First-principles data

1. hydrogenated amorphous silicon, with 10% H (modelled as H12Si108), reaction Si-Si + CH3OH → Si-OCH3 + H-Si of one molecule with one Si-Si bond, at the bond with the lowest transition state found: PBE0-D3(BJ) on r2SCAN+rVV10 geometries (remark: barely checked against measurements; a learned potential made the glass; probably about 0.2 eV too low, to judge by coupled cluster on molecules; includes the molecule's move from another atom, where it may react more easily) E$_{TS}$ − E(lowest state of the molecule beside the bond) 1.06 eV
2. adsorbate-free Ir (111) facet, O atom (bonded to 3 Ir of the surface; one of 2 alike) of the adsorbed product of the step O2 → O* + O* (O2 dissociates at its O-O bond), surface coverage 0.98 nm⁻²: r2SCAN ΔSCF on r2SCAN+rVV10 geometries (remark: not checked against measurements; the product may have lower forms) work-function-corrected O 1s binding energy shift vs. O with 2 bonded H neighbours in H$_2$O vapour (Φ of the adsorbate-free surface added) -4.26 eV, oxygen 1s chemical shift (initial-state part, relative to oxygen bonded to 2 H in H$_2$O vapour, after adding the work function of the surface without adsorbates) 2.38 eV, final-state (FS) term of the O 1s CLS (ref. O bound to 2 H in H$_2$O gas, adsorbate-free surface WF added) -6.64 eV
3. N on O's site with added H near the interface of amorphous SiO2 on amorphous InGaZnO4 (model 2), 1.8 Å into the amorphous SiO2 from interface 1: HISS (remark: one site in one model; shallow levels aren't counted; the passivant doesn't stay bonded at the defect; includes a wider rearrangement of the stack; a more oxidized form may be more stable) stable charge state at the a-InGaZnO$_4$ VBM 4 e
4. Ru(0001) with 1 ML of H in fcc sites, C atom (in a molecule with no bond to the surface; bonded to 3 H and C; one of 2 alike) of intact adsorbed AlMe2(OiPr), surface coverage 0.99 nm⁻²: PBEsol ΔSCF on r2SCAN+rVV10 geometries (remark: its lab check passed, but had no case like this; at best metastable, as a reacted form is lower) C 1s BE (vs. E$_F$, one-point calibration to experiment) 283.96 eV
5. bare amorphous Al2O3, surface Al atom (bonded to 3 O, and to 2 O of the adsorbate; 0.5 Å below the adsorbate-free surface's top heavy atom) beside reacted acetylacetone (enol) (split into C5H7O2 (on Al) and H (on O)), coverage 0.90 per nm²: PBEsol ΔSCF on r2SCAN+rVV10 geometries (remark: one small patch, and a learned potential made the glass; its calibration, in a metal, may not carry over; other products may be lower) binding energy E$_b$ of the aluminum 2p3/2 level with respect to the vacuum level of the surface without adsorbates (calibrated to one measured line) 79.75 eV
6. bare GaN(10-10), reaction Si2Cl6 → SiCl3* + SiCl3* (dissociative adsorption; SiCl3 = trichlorosilyl), slab area 0.99 nm² per cell: r2SCAN+rVV10 post-reaction bond distance R(Si-N) of the newly formed bond 1.70 Å, post-reaction bond distance R(Si-Ga) of the newly formed bond 2.59 Å
7. MoCo$_2$B$_4$ (Immm), J ⟂ [100] within the (001) surface plane, single crystal, Fuchs-Sondheimer-type diffuse surfaces with p = 0: r2SCAN + a Boltzmann size-effect model (remark: not checked against measurements; its bulk resistivity comes from a calculation that missed its lab check) resistivity at 295 K for a film thickness of 5 nm 16.6 uOhm cm, resistivity at 295 K for a film thickness of 10 nm 12.9 uOhm cm, resistivity at 295 K for a film thickness of 20 nm 10.9 uOhm cm
8. substitutional Ru on Al sites at the Σ5 (310)[001] STGB in L1₂ Al$_3$Sc, solute concentration per unit boundary area: 0.95 nm⁻²: GGA-PBEsol (remark: not checked against measurements) lowest segregation energy relative to the same kind of site in bulk Al$_3$Sc (negative if bound) -1.51 eV
9. zinc-blende ZnS (F$\bar{4}$3m), lithium replacing zinc: HSE06 + a hydrogenic model with r2SCAN's band mass (remark: a lower state may be missing; the host's gap may be too narrow; not checked against measurements) transition level ε(0/1-) measured from the VBM 0.17 eV, transition level ε(0/1-) measured down from the CBM 3.21 eV; vs experiment: ZnS (phase not stated): defect level above the valence band 150 meV, or 0.15 eV (for Li, acceptor)
10. interstitial O in amorphous In-Ga oxide (In:Ga = 1:5), at a site where it rests at charge 0 as a peroxide ion, with O bonded to Ga at 1.86 Å, Ga at 2.35 Å, and O bonded to Ga at 2.04 Å, Ga at 2.19 Å, In at 2.32 Å, Fermi level at the conduction band minimum, against ½O2: HSE (remark: a learned potential made the glass; not checked against measurements, and a related check on crystals missed; a single hole may be bound too weakly; one site in one model; includes a lasting rearrangement of the glass) E$_f$ (q = -1) -0.08 eV
11. gas-phase reaction RhCl3 + CH3CH2OH → Rh(CH3CH2O)Cl2 + HCl: collision-limit rate theory on ωB97M-V//ωB97X-D3(BJ) (remark: this method missed its lab check on rates; no saddle was found, and the real rate may be far lower; a ground state's spin is unsure) decadic logarithm of an upper limit on the probability that a collision results in reaction at 100 °C in the high-pressure limit -2.7, decadic logarithm of an upper limit on the probability that a collision results in reaction at 200 °C in the high-pressure limit -2.3, decadic logarithm of an upper limit on the probability that a collision results in reaction at 300 °C in the high-pressure limit -2.1, decadic logarithm of an upper limit on the probability that a collision results in reaction at 400 °C in the high-pressure limit -2.0
12. Al vacancy near the interface of SiO$_2$ deposited on the polar faces of Al$_{0.25}$Ga$_{0.75}$N, 5.8 Å into the Al$_{0.25}$Ga$_{0.75}$N from interface 1, the metal face, (0001), of Al$_{0.25}$Ga$_{0.75}$N against SiO$_2$, site bonded to 4 N: HSE (remark: one site in one model; not converged with the cell's size; this method missed its lab check) -1/-2 CTL relative to the Al$_{0.25}$Ga$_{0.75}$N VBM 1.88 eV, depth of the (-1/-2) level below the Al$_{0.25}$Ga$_{0.75}$N conduction band minimum 1.84 eV, Fermi level above the amorphous SiO$_2$ VBM at which charge states -1 and -2 have equal formation energy 2.77 eV, E$_c$ − E(-1/-2), amorphous SiO$_2$ 4.70 eV
13. amorphous InGaZnO$_4$ surface bearing 6.9 OH per square nanometre, etch step *Zn + *OH + HF(g) + NH3(g) → *Zn-F + H2O(g) + NH3(g) (HF turning OH into H2O, with NH3 as the proton's relay, with its F going to Zn), 1.16 nm^2 surface supercell: r2SCAN+rVV10 (remark: one patch of a glass that a learned potential made; the saddle covers only a later part of the step; the surface is metastable, as it has a lower form) TS Bader partial charge on the reacting In atom 1.99 e, TS Bader partial charge on the reacting O atom -1.25 e, TS Bader partial charge on the reacting F atom -0.79 e, TS Bader partial charge on the reacting N atom -1.15 e
14. Ta(110) with a terrace F coverage of 3.3 nm⁻², etch step *TaO + *F → TaOF(g) (the Ta is an adatom, and takes F from the terrace), 1.23 nm^2 surface supercell: transition-state theory on RPBE//r2SCAN+rVV10 (remark: not checked against measurements; a higher saddle may lie on the way; the products lie above the transition state) log10 of the barrier-crossing rate constant in s⁻¹ at 25 °C 2.8, log10 of the barrier-crossing rate constant in s⁻¹ at 250 °C 7.1, log10 of the barrier-crossing rate constant in s⁻¹ at 600 °C 9.3
15. amorphous 2:3:1 indium-gallium-zinc oxide, O atom (bonded to 1 In, 2 Ga and 1 Zn; 2.47 Å from the defect) at an O vacancy holding two H (charge +2; as one H on metal and a hydroxyl; the missing O was bonded to 1 In and 2 Ga; nearest metals Ga at 1.8 Å, In at 2.2 Å, Ga at 2.5 Å, Ga at 3.4 Å and Ga at 3.8 Å): r²SCAN (remark: not checked against measurements; a learned potential made the glass; without the cell's charged background, about 0.2 eV higher per unit of positive charge; with the core hole its sign may differ) initial-state ΔBE(O 1s) vs. the O mean in the defect-free film 1.41 eV, initial-state O 1s core-level shift (CLS) from the same atom's binding energy in the pristine structure 0.33 eV
16. low quartz SiO$_2$(0001) with 9.7 F per square nanometre plus 2.8 adsorbed HF per square nanometre, 1.44 nm^2 surface supercell: HSE06//r2SCAN+rVV10 (remark: a rebuilt layer, which a real surface needn't reach) E$_{VBM}$ − E$_{vac}$ for the upper half of the slab -10.23 eV, CBM of the slab's upper half vs. vacuum -1.91 eV
17. the aqueous cleavage of the Si-O bond of Si(OSiH3)3-OH (a cluster model of SiO2) by water (helped by HF), 3 further explicit waters, etchant at 1 mol/L, associative path: LC-ωPBE-D3(BJ)/SMD//B3LYP-D4 (remark: this method missed its lab check) effective activation Gibbs energy at 25 °C (maximum rise above the lowest preceding minimum, reactants included) 82.9 kJ mol⁻¹, log10 k (Eyring, per bond, k in s⁻¹, 25 °C, 1 M etchant) -1.7
18. a-GaZnO (Ga:Zn = 2:1), Ga atom (bonded to 4 O at 1.83 to 1.90 Å) (the highest in coupling of 3 such), quenched, defect-free, sample ID 6: LAK on r2SCAN geometries (remark: such values missed their lab check; a learned potential made the glass) C_Q (e²qQ/h) of ⁷¹Ga 13.1 MHz
19. Hf(CpH)(NH2)Cl adsorbed on Hf/N-terminated HfN(100): rev-vdW-DF2 shortest Hf-N distance (adsorbate Hf, surface N) 2.15 Å, shortest bond from adsorbate Hf to surface Hf 3.13 Å, shortest C-Hf distance (adsorbate C, surface Hf) 2.53 Å, shortest Cl-Hf distance (adsorbate Cl, surface Hf) 2.66 Å, shortest N-Hf distance (adsorbate N, surface Hf) 2.25 Å, longest Hf-C bond length in the adsorbate 2.55 Å
20. pre-reactive complex for the protonolysis reaction Ta(NH$_2$)F$_4$ + NH$_3$ → Ta(NH$_2$)$_2$F$_3$ + HF in the gas phase, total electron spin 0: ωB97X-D3(BJ) H-F internuclear distance for the bond formed in going from reactants to products 2.50 Å, Mayer bond order of the new H–F bond made by the reaction 0.00
21. 1.3 nm⁻² HF adsorbed on β-Si$_3$N$_4$(0001) with 6.0 nm⁻² NH$_2$ and 6.0 nm⁻² NH, 1.50 nm^2 surface supercell: HSE06//r2SCAN+rVV10 E$_{vac}$(modified) − E$_{vac}$(unmodified), each relative to the potential deep in the slab 0.10 eV
22. gaseous InH2(NEtMe), name: (ethylmethylamido)dihydridoindium: binary-encounter-Bethe (BEB) theory on G0W0 levels//ωB97X-D3(BJ) (remark: not checked against measurements) total ionisation cross section σ$_{ion}$ for 10 eV electrons 0.370 Å², total ionisation cross section σ$_{ion}$ for 12 eV electrons 1.07 Å², total ionisation cross section σ$_{ion}$ for 15 eV electrons 2.87 Å², total ionisation cross section σ$_{ion}$ for 20 eV electrons 6.58 Å², total ionisation cross section σ$_{ion}$ for 30 eV electrons 11.8 Å², total ionisation cross section σ$_{ion}$ for 50 eV electrons 16.1 Å²
23. an Al vacancy near the interface of pseudomorphic Al0.25Ga0.75N on GaN(0001), 1.0 Å into the Al0.25Ga0.75N from interface 2, the N face, (000-1), of GaN against Al0.25Ga0.75N, at a site bonded to 4 N: HSE (remark: one site in one model; shallow levels aren't counted; the defect moves or rebonds away from this site) preferred charge state in the p-type limit (Fermi level at the GaN VBM) 4 e, equilibrium charge state with E$_F$ at the conduction band edge of GaN -3 e
24. gas-phase conversion of TiHI$_3$ to TiH$_2$I$_2$ via protonolysis by H$_2$ with release of HI: PW6B95-D3(BJ)//ωB97X-D3(BJ) (remark: the same calculation in ωB97M-V missed its lab check on transition metals' reaction enthalpies) H(products) − H(reactants) at 298 K 184.3 kJ mol⁻¹